First-principles data

## low-density amorphous InGaZnO₄ (5.53 g/cm³), In atom (bonded to 5 O; 3.99 Å from the defect) at interstitial H (charge +1; as a hydroxyl; nearest metals Zn at 2.5 Å, In at 2.6 Å, Zn at 2.6 Å, Ga at 2.7 Å and Zn at 2.9 Å)
HSE06 on r2SCAN geometries results
remark: such values missed their lab check, which had only other elements; a learned potential made the glass; the structure isn't a minimum in HSE06; includes a lasting rearrangement of the glass
quadrupole coupling C_Q of ¹¹⁵In: 272 MHz